First-principles data

Within PBEsol, BaMg3Hg2 in C2/m is found to have a resistivity of a square wire of width 8 nm at room temperature of 38.7 uOhm cm. Y6BeSe5 in C2/m was studied in PBEsol, where its resistivity of a square wire of width 8 nm at room temperature equals 61.0 uOhm cm. Within PBEsol, Sc3PbS in Pnma is found to have a resistivity of a square wire of width 8 nm at room temperature of 166.2 uOhm cm. Within PBEsol, Zr2SbO2 in I4/mmm is found to have a resistivity of a square wire of width 8 nm at room temperature of 46.1 uOhm cm.